First-principles data

At the SevenNet-l3i5 (machine-learned potential) level, the V-Mn-Fe compound V₅MnFe₄ (space group P4/mmm, no. 123) shows an elastic constant C44 of 14.56 GPa, a Poisson's ratio (Hill average) of 0.450, a longitudinal speed of sound in a polycrystal of 5.500 km/s, a transverse speed of sound in a polycrystal of 1.665 km/s and an elastic Debye temperature of 246.6 K.
At the DFT-r2SCAN level, the Lu-Ru-Al compound Lu₃Ru₂Al (space group P4/mmm, no. 123) (-3.6% (001) biaxial strain) shows a lattice constant a of 3.261 Å, a lattice constant c of 10.66 Å, a density of 11.05 g/cm³, a mean distance to the nearest neighbour of 2.860 Å, a shortest distance from Ru to its first shell of neighbours of 2.805 Å and a longest distance from Ru to its first shell of neighbours of 2.875 Å.